Computed values

Calculations on a Ga atom (bonded to 4 O; 2.68 Å from the defect) at an O vacancy (charge +2; the missing O was bonded to 3 Ga; nearest metals Ga at 2.0 Å, Ga at 2.1 Å, Ga at 2.7 Å, Ga at 2.7 Å and Zn at 3.2 Å) in amorphous Ga-Zn oxide (Ga:Zn = 5:1) with r2SCAN (remark: such values missed their lab check; a learned potential made the glass) yield a quadrupole coupling C_Q of ⁷¹Ga of 13.3 MHz and a field-gradient asymmetry η of 0.28.

Calculations on a free-standing 2.91 nm thick (10-10) film of Cu2Al3 [P-3m1] (25 atomic layers, both faces Al-terminated, 300 K, current along [1-210], by projection on atomic spheres) with r2SCAN yield a share of the ballistic conductance (layer 1 from the top, Al) of 3.8 %, a share of the ballistic conductance (layer 2 from the top, Al/Cu) of 6.9 %, a share of the ballistic conductance (layer 3 from the top, Al/Cu) of 5.8 %, a share of the ballistic conductance (layer 4 from the top, Al) of 1.7 %, a share of the ballistic conductance (layer 5 from the top, Al/Cu) of 4.9 % and a share of the ballistic conductance (layer 6 from the top, Al/Cu) of 5.2 %.

With harmonic transition-state theory on optB88-vdW//rev-vdW-DF2, we obtain for the dissociation of adsorbed CH₃CH(CH₂)OH into adsorbed CH₃C(CH₂)OH and H on Pt(111) (remark: the same calculation in rev-vdW-DF2 missed its lab check on barriers) a log10 of the forward rate constant in s⁻¹ (200 °C) of 11.0, a log10 of the forward rate constant in s⁻¹ (300 °C) of 11.5, a log10 of the forward rate constant in s⁻¹ (400 °C) of 11.8 and a log10 of the backward rate constant in s⁻¹ (300 °C, per site at unit coverages) of 7.5.

With r2SCAN with half a core hole, we obtain for an O atom (neighbours Zn at 1.96 Å (which has 4 O), Zn at 1.97 Å (4 O), Zn at 2.07 Å (4 O), In at 2.21 Å (6 O)) in a-InZnO (In:Zn = 1:2) (pristine structure from quench run 5, 1 eV line broadening, absolute energy scale set by the measured peak of ZnO) (remark: such values missed their lab check; a learned potential made the glass) an onset of the O K-edge absorption (where the cross-section reaches 0.25 Mb) of 531.84 eV, a centroid of the O K-edge absorption (over 528 to 548 eV) of 538.57 eV, a peak energy of the O K-edge absorption (1st of 3 peaks) of 536.8 eV, a peak energy of the O K-edge absorption (2nd of 3 peaks) of 538.6 eV and a peak energy of the O K-edge absorption (3rd of 3 peaks) of 546.8 eV.

With r2SCAN, we obtain for an extra Ar atom in amorphous Ta36Si14N50 (mean over cells, without zero-point energy) (remark: not checked against measurements; one hop may have a higher saddle; the glass itself settled at a site, which makes this unsure; the chain of hops may not join up in DFT; leaves out a cell with no converged saddle; for H in metallic glasses such barriers are mostly above the measured ones; a learned potential made the glass) an activation energy of diffusion of 4.98 eV.

With a mean-field microkinetic model on RPBE//rev-vdW-DF2 (worse than guessing on published processes), we obtain for thermal ALD of CoAl on Al/Co-terminated CoAl(110) from Co(iPr-amd)2, then Al(C2H5)3 (doses: 10 Pa for 2 s then 100 Pa for 10 s, with 5 s purges, iPr-amd: N,N'-diisopropylacetamidinate) (remark: this model missed its lab check; the precursor already loosens a ligand as it lands; the model has no sink for the precursor's carbon, so any that stays limits growth; the precursor may be bound too weakly, as this method favours another spin; no growth of CoAl, with solid C favoured; that may be false, as this functional puts deposition too far uphill) a net Al growth per cycle (300 °C) of 0.00 atoms/nm².

With DD-r2SCAN, we obtain for substitutional Pd on the Cd site in zinc blende cadmium telluride [F4̄3m] (spin state with total moment 3 μB for defect charge +1 and 2 μB for defect charge 0) (remark: such values missed their lab check) a vertical emission energy if radiative (electron capture at charge +1) of 1.31 eV, a vertical photoionization energy (electron release from charge 0) of 1.73 eV, a vertical emission energy if radiative (hole capture at charge 0) of 0.06 eV and a vertical photoionization energy (hole release from charge +1) of 0.49 eV.

With r2SCAN+rVV10, we obtain for the band of the skeletal bend at CH bonded to two C, Ir and Pt (the higher in wavenumber of 2 such; one mode per cell) at the reacting site after the step Pt(MeCp)Me3 → C9H15Pt* + H* (Pt(MeCp)Me3 dissociates at a C-H bond of the ring's methyl) on bare Ir(111) surface (1.0 nm² per periodic cell) (remark: such values missed their lab check in r2SCAN+rVV10; the product may have lower forms) a harmonic wavenumber of 898 cm-1.

With PBEsol on HSE06 geometries, we obtain for substitutional Li on the Al site in corundum (aluminium oxide) (charge -1, spin 1/2, about C1 symmetry, nucleus: Li with 5 O at 1.83 to 2.23 Å, part of the defect, 2.41 Å from the atom with the most spin) an isotropic ⁷Li hyperfine coupling a of -1.50 MHz, an axial ⁷Li hyperfine coupling b (A∥ = a + 2b) of 1.24 MHz, a quadrupole coupling eQVzz/h of ⁷Li of -0.14 MHz and a net spin on the atom (in its Voronoi cell) of 0.002 electrons.

Calculations on the aqueous cleavage of the Si-O bond of Si(CH3)2-O in the ring Si(CH3)2O(SiH2O) (a cluster model of a low-k organosilicate) by water (helped by H3PO4) (3 extra explicit H2O, [etchant] = 1 M, associative pathway) with ωB97M-V/SMD//B3LYP-D4 (remark: this method missed its lab check; a structure keeps a stray imaginary mode) yield an electronic energy of the product complex relative to the separated reactants of -132.0 kJ/mol.

Calculations on a Ga atom (bonded to 4 O; 2.62 Å from the defect) at interstitial H (charge -1; as H on metal; nearest metals In at 2.0 Å, In at 2.0 Å, Ga at 2.6 Å, Zn at 3.2 Å and In at 3.3 Å) in non-crystalline In–Ga–Zn oxide with [In]:[Ga]:[Zn] = 2:3:1 with LAK on r2SCAN geometries (remark: such values missed their lab check; a learned potential made the glass; usually not the lowest form at this charge) yield a quadrupole coupling C_Q of ⁷¹Ga of -16.7 MHz.

With r2SCAN+rVV10, we obtain for the etch step *PdF + *F → PdF2(g) (the Pd is an adatom, and takes F from the terrace) on Pd(111) with 3.8 F per nm² on its terrace (1.05 nm² cell) (remark: not checked against measurements; r2SCAN+rVV10's magnetism here may be an artefact; the open-shell product is less sure; the saddle may be that of another motion) an overall barrier (largest rise from any state to a later one, desorption included) of 3.34 eV.

Calculations on a Ga atom (bonded to 5 O; 3.70 Å from the defect) at an O vacancy with one H 4.4 Å away (charge +1; as H on metal; the missing O was bonded to 2 Ga and 1 Zn; the metals nearest to the vacant site are Ga at 1.8 Å, Ga at 2.0 Å, Zn at 2.7 Å, Zn at 2.9 Å and Zn at 3.2 Å) in a-InGaZnO₄ obtained at a quenching rate of 3 K ps⁻¹ with LAK on r2SCAN geometries (remark: such values missed their lab check; a learned potential made the glass) yield a quadrupole coupling C_Q of ⁷¹Ga of 18.0 MHz.

Calculations on a single silver adatom at a close-packed step of Al(100) with transition-state theory on RPBE with r2SCAN+rVV10's prefactor (remark: the same calculation in r2SCAN+rVV10 missed its lab check on barriers; the prefactor is assumed, and may be tenfold off) yield a rate per path of descending the step by exchange (25 °C) of 3.4 s⁻¹, a rate per path of descending the step by exchange (100 °C) of 850 s⁻¹, a rate per path of descending the step by exchange (250 °C) of 460000 s⁻¹ and a rate per path of descending the step by exchange (400 °C) of 1.5e+07 s⁻¹.

Calculations on the complex formed by substitutional F on the O site and substitutional Nb on the Zr site in monoclinic zirconium oxide (charge +1, spin 1/2, on the O site with 3 Zr at a mean 2.09 Å, about C1 symmetry, nucleus: Zr with 7 O at 2.05 to 2.29 Å, 3.37 Å from the atom with the most spin) with PBEsol on HSE06 geometries yield a net spin on the atom (in its Voronoi cell) of 0.003 electrons.

With HSE06 on r2SCAN geometries, we obtain for a Ga atom (bonded to 4 O; 3.30 Å from the defect) at an O vacancy (charge 0; the missing O was bonded to 4 Ga; nearest metals Ga at 1.5 Å, Ga at 2.0 Å, Ga at 2.3 Å, Ga at 2.4 Å and Ga at 3.3 Å) in amorphous In-Ga oxide (In:Ga = 1:5) (remark: such values missed their lab check; a learned potential made the glass) a quadrupole coupling C_Q of ⁷¹Ga of 27.9 MHz.

With finite-field PBEsol, we obtain for those unreacted O-H bonds that were held in place (4 per cell) around the step Ge-O-H* + Hf(NMe2)4 → Ge-O-Hf(NMe2)3* + HNMe2 (earlier: GeCl4 binds at O-H and loses Cl as HCl, then H2O replaces the grafted group's Cl with OH, releasing HCl (three times)) on α-cristobalite SiO2(101) with 4.9 single silanols per nm² (1.6 nm² cell) (remark: not checked against measurements; the product may have lower forms; each bond is taken as a local mode) a summed infrared intensity of their stretches (after the step, field normal to the surface) of 20 km/mol.

With r2SCAN, we obtain for ZnS (zinc(II) sulfide) [P6₃mc] (wurtzite phase, under uniaxial tensile stress in the [0001] direction) a transverse strain (along [2-1-10], at 1% tensile strain) of -0.2 %, a transverse strain (along [2-1-10], at 2.5% tensile strain) of -0.6 %, a transverse strain (along [2-1-10], at 5% tensile strain) of -1.1 %, a transverse strain (along [2-1-10], at 7.5% tensile strain) of -1.5 %, a transverse strain (along [2-1-10], at 10% tensile strain) of -1.8 % and a transverse strain (along [2-1-10], at 12.5% tensile strain) of -1.9 %.

With r2SCAN ΔSCF on r2SCAN+rVV10 geometries, we obtain for a surface O atom (bonded to Hf, and to O of the adsorbate; 0.3 Å above the adsorbate-free surface's top heavy atom) beside intact adsorbed O3 on bare monoclinic HfO2(001) (coverage 0.95 per nm²) (remark: its lab check passed, but had no case like this; the surface is metastable, as it has a lower form; at best metastable, as a reacted form is lower; a bond of the surface opens) an initial-state part of the O 1s shift (relative to the substrate's own line) of 1.11 eV.

With r2SCAN, we obtain for Co substituting for Ti at the (131) twin boundary in C54 TiSi2 (one solute atom per 0.73 nm², with a the shortest axis and c the longest) (remark: not checked against measurements) a segregation energy from a substitutional site in bulk TiSi2 (negative if bound) (most stable site) of -0.76 eV.

With PBEsol on HSE06 geometries, we obtain for an N dangling bond (backed by two Al and one Ga) (charge 0; spin moment 1 μB; 1.0 Å into the Al0.25Ga0.75N from the interface at the N face (000-1) of Al0.25Ga0.75N; nearest its centre are N at 0.0 Å, Al at 1.9 Å and Al at 1.9 Å) in a stack of SiO2 on the polar faces of Al0.25Ga0.75N (remark: atoms' shifts narrowly missed their lab check; one small model of the interface) an initial-state N 1s binding-energy shift caused by the defect (one atom 0.0 Å from the defect's centre) of 0.48 eV, an initial-state Al 2p binding-energy shift caused by the defect (mean over 2 atoms 1.9 Å from the defect's centre) of -0.08 eV, an initial-state Ga 2p binding-energy shift caused by the defect (one atom 1.9 Å from the defect's centre) of -0.03 eV, an initial-state Ga 2p binding-energy shift caused by the defect (one atom 2.8 Å from the defect's centre) of -0.02 eV, an initial-state O 1s binding-energy shift caused by the defect (one atom 2.9 Å from the defect's centre) of 0.11 eV and an initial-state N 1s binding-energy shift caused by the defect (mean over 3 atoms 2.9 Å from the defect's centre) of 0.02 eV.

Calculations on the splitting of surface-bound Ta(CH₃)₃Cl₂ into adsorbed Ta(CH₃)₃Cl and one chlorine adatom on the aluminum-terminated (110) face of Al₃Ta precovered with 17.9 tantalum atoms per square nanometer (slab cell with a surface area of 1.4 nm²) with harmonic transition-state theory on RPBE//rev-vdW-DF2 (remark: may be too fast, as any rise to the separated fragments isn't counted) yield a log10 of the reaction probability per collision from the gas (300 °C) of 0.0.

Calculations on non-crystalline In–Ga–Zn oxide with [In]:[Ga]:[Zn] = 3:1:1 (defects: none) with HSE06 on r2SCAN geometries (remark: such values missed their lab check; a learned potential made the glass) yield a mean size of the quadrupole coupling C_Q of ¹⁷O (mean over 8 quenched samples) of 3.51 MHz, a mean size of the quadrupole coupling C_Q of ¹⁷O (lowest of 8 quenched samples) of 3.22 MHz, a mean size of the quadrupole coupling C_Q of ¹⁷O (highest of 8 quenched samples) of 3.74 MHz, a scatter (1σ) of the mean size of the quadrupole coupling C_Q of ¹⁷O (over 8 quenched samples) of 0.17 MHz, a mean size of the quadrupole coupling C_Q of ⁶⁷Zn (mean over 8 quenched samples) of 22.7 MHz and a mean size of the quadrupole coupling C_Q of ⁶⁷Zn (lowest of 8 quenched samples) of 19.9 MHz.

With HSE06, we obtain for C on Si's site with added H near the interface of nitrided SiO2 on 4H-SiC(11-20) (interface 1, 6.8 Å inside the 4H-SiC) (remark: one site in one model; the passivant doesn't stay bonded at the defect; not checked against measurements) a binding energy (positive if bound) relative to a free H atom (charge 0 before and after) of 1.50 eV, a binding energy (positive if bound) relative to a free H atom (Fermi level at the VBM of 4H-SiC) of 2.99 eV and a binding energy (positive if bound) relative to a free H atom (Fermi level at mid-gap of 4H-SiC) of 1.50 eV.

Calculations on a SnS-type SiGeSeTe monolayer with Si and Se on top and Ge and Te on the bottom (diagonal polar distortion, relaxed lattice parameters) with r2SCAN (remark: not checked against measurements; the gap closes away from the polar form, so it's sensitive to the k-mesh) yield an energy relative to the polar form of 104.35 meV per 4-atom cell.

Calculations on one impact of a neutral 25 eV H atom on p(2×2)-reconstructed Si(100) (initially bare, buckled dimers) after an uptake of 10.2 Cl atoms nm⁻² (polar angle 0°, aim 0.1 Å from highest Si, trajectory clearing Cl at 1.0 Å above the top by 1.85 Å and Si at the top by 0.10 Å, T_slab = 0 K, at F_max on the projectile) with RPBE on r2SCAN geometries (remark: not checked against measurements; the pseudopotentials make the closest collision's repulsion too low; one trajectory, not a mean) yield a potential energy (relative to the slab at rest and the projectile far away) of 23.59 eV.

Calculations on the complex formed by Si on the Hf site and Si on the Hf site in hafnon (hafnium orthosilicate) (charge +2, spin 1, about C1 symmetry, nucleus: O with 1 Si at 1.70 Å and 1 Hf at 2.36 Å, with the most spin) with r2SCAN on HSE06 geometries yield a quadrupole coupling eQVzz/h of ¹⁷O of -13.6 MHz and a net spin on the atom (in its Voronoi cell) of 0.829 electrons.

Calculations on an O atom (bonded to 2 Ga and 1 Zn; 3.40 Å from the defect) at interstitial H (charge -1; as a hydroxyl; nearest metals Ga at 2.5 Å, Zn at 2.5 Å, Zn at 2.5 Å, Zn at 2.6 Å and Ga at 2.7 Å) in a-GaZnO (Ga:Zn = 2:1) with LAK on r2SCAN geometries (remark: such values missed their lab check; a learned potential made the glass; metals trap two of the electrons; includes a lasting rearrangement of the glass) yield a quadrupole coupling C_Q of ¹⁷O of 4.97 MHz.

With optB88-vdW//rev-vdW-DF2, we obtain for the reaction Rh(acac)(cod)* → Rh(acac)* + cod* on Rh(111) precovered with 5.1 O per nm² (1.57 nm² cell, acac: acetylacetonate, cod: 1,5-cyclooctadiene) (remark: the same calculation in rev-vdW-DF2 missed its lab check on clean surfaces' barriers; the barrier may be far too high, as the path may not begin at the reactant's lowest pose; any barrier to entering the layer is left out; only an estimate, as no saddle converged) an energy of the transition state relative to the gas-phase reactant of -0.09 eV.

With rev-vdW-DF2, we obtain for the Si-terminated CoSi₂(111) surface with one Si atom at 4.5 Å depth replaced by Pd a height of Pd above the clean surface's top atoms of -4.51 Å, a displacement of Pd from the lattice site of 0.03 Å, a distance from Pd to the nearest Co of 2.38 Å, a distance from Pd to the nearest Si of 2.69 Å, a Bader charge of Pd of -0.35 e and a largest displacement of a host atom of 0.10 Å.

With r2SCAN+rVV10, we obtain for a surface Zn atom (bonded to 3 O, and to S of the adsorbate; level with the adsorbate-free surface's top heavy atom) beside intact adsorbed EtSH on bare w-ZnO(101̄0) (adsorbate coverage of 0.75 per nm²) (remark: at best metastable, as a reacted form is lower) a shortest bond length Zn-O of 1.88 Å, a longest bond length Zn-O of 1.98 Å and a bond length Zn-S (to the adsorbate) of 2.39 Å.

With RPBE//r2SCAN+rVV10, we obtain for the reaction Zr* + 4 F* + 4 HNMe2(g) → Zr vacancy + Zr(NMe2)4(g) + 4 HF(g) at a top Zr atom (originally bonded to 6 F; already out on the surface, 6.4 Å from its lattice site) on fluorinated monoclinic ZrO2(-111), with 18.0 F per nm² (in a rebuilt form of the surface, 1.33 nm² cell) (remark: r2SCAN+rVV10 missed its lab check on which materials etch; the surface has many rebuilt forms, and lower ones may exist; the surface is metastable, as it has a lower form) an overall reaction energy per atom removed of 6.24 eV.